## interstitial H in amorphous InGaZnO4 (cooled at 3 K/ps), 168-atom sample no. 7
DFT (r2SCAN) results
remark: a learned potential made the glass; the activation energy is too high, to judge by measurements
long-range migration barrier from the deepest site (charge +1): 1.12 eV